We ran rev-vdW-DF2 on the band of the torsion of SiH bonded to Si (mixed with the bend of H bonded to two Si; one mode per cell) at the reacting site after the step SiH2Cl* → SiH* + HCl(g) (at two bonded surface atoms (Si-SiH2Cl and Si-H)) on Si(110) covered with hydrogen except at the reacting site (1.3 nm² cell) (remark: not checked against measurements; the product may have lower forms) and found that its absolute IR intensity A per cell (E-field perpendicular to the surface) is 1.6 km/mol.
When the band of the antisymmetric C-H stretch of CH3 bonded to N (the higher in wavenumber of 2 such; 2 modes per cell) at the reacting site after the step O-H* + SiMe2(NMe2)2 → O-SiMe2(NMe2)* + HNMe2 on hydroxylated alpha-Al2O3 (0001) carrying 15.3 × 10¹⁴ bridging OH/cm² (1.4 nm² cell) is calculated with rev-vdW-DF2 (remark: not checked against measurements; the product may have lower forms), the absolute IR intensity A per cell (E-field perpendicular to the surface) is 6.4 km/mol.